Formula, Space group, Case, Method, Remark, Result
monoclinic Hf3SnS8, "P2, No. 3", -, DFT-HSE06, doubtful: it includes the strain energy of another functional's geometry, ΔH_f -1.28 eV per atom
trigonal NaHf2N3, "P-3m1, No. 164", "biaxial ε_∥ = +1%, (0001) plane", DFT-PBEsol, -, V/N 12.7 Å³ per atom
orthorhombic Sr2Y2AgAuSe2Te4, "Amm2, No. 38", -, DFT-PBEsol, -, bulk modulus B_0 48 GPa
monoclinic Pt2Ge2TeS, "P2_1, No. 4", -, DFT-r2SCAN, -, directional harmonic mean hole mass ⟨1/m_h*⟩⁻¹ 0.219 m₀; frequency of the highest optical mode at Γ in the computed cell 302.5 cm⁻¹; mixing energy relative to PtGeTe and PtGeS in the P213 structure 65.56 meV atom⁻¹